DFT results

## Ti3Hf2C4 (C2/m), Si_C center (next to 1 Hf and 5 Ti), 1 in 12
DFT-LDA results
near-Fermi-level density of states (DOS, window half-width ≈ 0.4 eV): 0.320 states/eV per atom

## Pb6Sn2Se3Te5 (Amm2), neutral Te vacancy (site 4 of 4), 32-atom cell, from the pure elements
DFT (PBEsol) results
ΔEf: 1.88 eV

## Zn2Cd3S2Se3 (11-20) surface (R3m), 6.1 Å film
PBEsol+D3(BJ) results
electron affinity χ: 3.91 eV

## ZnMgS2 (001) surface (Pnma), 13.7 Å film
mBEEF results
calculated min. direct gap: 2.996 eV

## wurtz-stannite SnCdAg2S4, Li_Ag center, 1 in 8
GW (G₀W₀@r2SCAN) results
calculated largest energy gap near the Fermi level: 1.221 eV
calculated HOMO-LUMO gap: 1.221 eV

## Sr3GeN3 (R-3)
DFT (PBEsol) results
calculated largest energy gap near the Fermi level: 0.522 eV
calculated HOMO-LUMO gap: 0.265 eV

## CaCuF6 (R-3), neutral H interstitial, 32-atom cell
DFT (PBEsol) results
near-Fermi-level density of states (DOS, window half-width ≈ 0.4 eV): 0.283 states/eV per atom
spin polarization around the Fermi energy: 77.22 %
net spin magnetic moment per cell: 5 μB
largest on-site spin moment: 0.666 μB

## InY2CaN (P4/mmm), Hf_Ca center, 25% Hf
r2SCAN+SOC results
near-Fermi-level density of states (DOS, window half-width ≈ 0.4 eV): 0.310 states/eV per atom